Within PET-MAD-S 1.6 (machine-learned potential), Mg5ZnS2Te4 (P3m1) is found to have a heat of formation of -1.1 eV per atom. Mg4Sn3GeAs8 (P1) (-1% uniaxial strain along [001]) was studied in PBEsol, where its m_h* (harmonic average over directions) equals 0.183 mₑ, its strain energy equals 0.525 meV/atom and its longitudinal stress in uniaxial tension (+) or compression (−) equals -0.578 GPa. Within PET-OMat-S (machine-learned potential), In5NAs3Sb (R3m) is found to have an isotropic shear modulus μ (Hill approximation) of 18.99 GPa, a VRH Young's modulus of 50.38 GPa, a Poisson's ratio (Voigt–Reuss–Hill average) of 0.326, an empirical-model Hv of 2.868 GPa, a polycrystalline longitudinal elastic wave velocity v_l of 3.650 km s⁻¹ and a S-wave velocity of the polycrystalline material of 1.853 km s⁻¹. TeAsBr (P3m1) (on the lattice of TeAsI) was studied in GW (G0W0 from r²SCAN), where its computed minimum direct band gap equals 1.905 eV. Within rVV10, C12H12Cl4CuN2 (P-1) is found to have a heat of formation of -0.3 eV per atom. YPd2Bi (Pm-3m) was studied in SevenNet-0 (machine-learned potential), where its isotropic shear modulus μ (Hill approximation) equals 16.14 GPa, its VRH Young's modulus equals 45.64 GPa, its ω_max(Γ) of the simulation cell equals 187.4 cm-1, its total energy with respect to the Fm-3m-ordered phase equals 130.4 meV/atom and its Poisson's ratio (Voigt–Reuss–Hill average) equals 0.414. Ni3Ga4O6F6 (I-43m) was studied in PBE+U, where its largest atomic spin magnetic moment equals 1.830 μ_B. W3Pt (Pm-3n) (+1% biaxial strain in the (001) plane) was studied in r2SCAN, where its mass density equals 19.39 g/cm^3, its nearest-neighbor distance averaged over all atoms equals 2.586 Å, its minimum first-shell coordination distance d_min of Pt equals 2.798 Å, its longest Pt bond length in the first coordination shell equals 2.829 Å and its relative change in the (001) interplanar spacing equals -0.545 %. Within MACE-MPA-0 (machine-learned potential), Ag2InGaSeTe3 (Cm) (Cm order with 67% unlike pairs) is found to have a mean atomic volume of 32 Å³ per atom. V5S2 (I4/mmm) was studied in HSE06+D3(BJ), where its heat of formation equals -0.7 eV per atom. AgCd2GaO4 (Ama2) was studied in MACE-MPA-0 (machine-learned potential), where its S-wave velocity of the polycrystalline material equals 1.649 km s⁻¹ and its θ_D^el equals 223.0 K. Within r²SCAN+rVV10, HfTaSe3Te (Pm) is found to have a DOS near E_F (about ±0.4 eV) of 0.420 states/eV per atom. Co2PtFe4 (I4mm) was studied in SevenNet-l3i5 (machine-learned potential), where its mean atomic volume equals 12 Å³ per atom. Within PBEsol, TiMnFePt (Pmmm) (+2.4% uniaxial strain along [001], other dimensions held) is found to have a nearest-neighbor distance averaged over all atoms of 2.595 Å, a minimum first-shell coordination distance d_min of Fe of 2.595 Å and a longest Fe bond length in the first coordination shell of 2.821 Å. Within PBEsol, Y3Pd2Ga7 (R-3m) (on the lattice of Y3Pd2Al7) is found to have a DOS near E_F (about ±0.4 eV) of 0.448 states/eV per atom. Within TASK, Sr3Sc2O5Te (P4/mmm) is found to have a m_h* (harmonic average over directions) of 0.658 mₑ.